DFT results

When tantalum titanium carbide (TaTiC2) (P-6m2) is calculated with WC, the density of states within about 0.4 eV of the Fermi energy is 0.319 states/eV per atom.